First-principles data

According to r2SCAN+D3(BJ), trigonal TeSbCl [P3m1] has a bulk elastic modulus of 25 GPa. According to DFT (PBEsol), trigonal InNi₂CoSb [P3m1] has a bulk elastic modulus of 147 GPa. In the lab, CuI (F-43m) shows a bulk modulus of 35.5 GPa. According to GFN1-xTB (tight binding), γ-CuI [F4̄3m] has a bulk elastic modulus of 53 GPa. According to r2SCAN meta-GGA, RbInS2 [R-3m] has a bulk elastic modulus of 48 GPa.